According to PBE0-1/3, MgAl₂SnO₆ (space group R3, No. 146) has a theoretical band gap Eg of 6.7 eV.